First-principles data

| Compound | Space group | Functional | Remark | Net magnetic moment [μB/atom] |
|---|---|---|---|---|
| Mg2NbN3 | C2/c | HSE06 | - | 0.00 |
| rhombohedral Ta11VN12 | No. 155 | LDA | - | 0.00 |
| Zr4CoCu | P4/mcc | LDA | - | 0.00 |
| tetragonal Ag2CuPS4 | No. 82 | HSE06 | - | 0.00 |
| monoclinic CuPt2S4 | No. 10 | HSE06 | - | 0.00 |
| HfSiO4 | I41/amd | HSE06 | - | 0.00 |
| orthorhombic Ca2Pt4Zn3 | No. 64 | r²SCAN | - | 0.00 |
| monoclinic Ba6GeO2 | No. 12 | r2SCAN+rVV10 | the magnetic order is undecided | 0.00 |
| orthorhombic Ca3Pd3In | No. 63 | r²SCAN | - | 0.00 |
| Ag18Bi5PdSe18 | P1 | r2SCAN+rVV10 | - | 0.00 |
| hexagonal Cs3NbCl8 | No. 186 | r2SCAN+rVV10 | - | 0.00 |
| hexagonal ordered Sc1.5In0.5N | No. 194 | r²SCAN | - | 0.00 |
| Mg7CdZn16As16 | C2/m | B3LYP | - | 0.00 |
| hexagonal CaRh6Si4 | No. 187 | r²SCAN | - | 0.00 |
| orthorhombic Cs10SbAsS8Cl4 | No. 44 | HSEsol | - | 0.00 |
| hexagonal Mg3Ir | No. 194 | r²SCAN | - | 0.00 |
| SrMg6Zn3 | P21/m | r2SCAN+rVV10 | - | 0.00 |
| Sc12Co6In | Im-3 | r²SCAN | - | 0.05 |
| tetragonal Sr2Ca2Bi2O | No. 139 | r²SCAN | - | 0.00 |
| triclinic HgTeO3 | No. 2 | r²SCAN | - | 0.00 |
| triclinic Sr24HoIr7O48 | No. 2 | r²SCAN | 4f moments left out; the magnetic order is undecided | 0.00 |
| tetragonal AgInSnSe4 | No. 82 | r²SCAN | - | 0.00 |
| tetragonal LuNi4P2 | No. 136 | r²SCAN | - | 0.00 |
| monoclinic AuIn16Ge16Te47 | No. 8 | r2SCAN+rVV10 | the magnetic order is undecided | 0.01 |